DFT results

Task: estimate the DD-RSH-CAM with spin-orbit coupling result for rhombohedral AuScS2 (No. 166).
Answer: calculated energy gap 2.48 eV

Q: What does r2SCAN+rVV10 give for orthorhombic PrAuTe2 (No. 57)?
A: The E_form is -1.11 eV/atom.